With rev-vdW-DF2, we obtain for the band of the Si-O stretch of OH bonded to Si (the 2nd highest in wavenumber of 3 such; 2 modes per cell) at the reacting site before the step O-H* + O-SiMe2(NMe2)* → (O)2SiMe2* + HNMe2 (earlier: SiMe2(NMe2)2 binds at O-H and loses NMe2 as HNMe2) on amorphous SiO2 surface model (OH coverage = 4.1 nm⁻²) (1.5 nm² surface cell) (remark: such values missed their lab check in r2SCAN+rVV10; one small patch, and a learned potential made the glass) a harmonic vibrational frequency (intensity-weighted average) of 968 cm⁻¹.

With r²SCAN+rVV10, we obtain for the band of the scissor of CH2 bonded to C and N (mixed with the antisymmetric deformation of CH3 bonded to N; antisymmetric deformation of CH3 bonded to C; one mode per cell) at the reacting site after the step N-Hf(NH2)(NEtMe)2* + NH3 → N-Hf(NH2)2(NEtMe)* + HNEtMe (earlier: Hf(NEtMe)4 binds at N-H and loses NEtMe as HNEtMe, then NH3 replaces the grafted group's NEtMe with NH2, releasing HNEtMe) on (0001)-oriented β-Si3N4 with 6.0 NH2 and 6.0 NH surface species per nm² (1.5 nm² surface cell) (remark: such values missed their lab check in r2SCAN+rVV10; the product may have lower forms) a harmonic frequency of 1481 cm⁻¹ and a harmonic vibrational frequency upon H-to-D isotopic substitution of 1069 cm⁻¹.